1. trifluorosulfonium tetrafluoroborate in P$\bar{4}$, element: S: BSE on r2SCAN BSE core-exciton binding energy of the first S K-edge peak 8.0 eV, S K-edge linear dichroism 0.94 Mb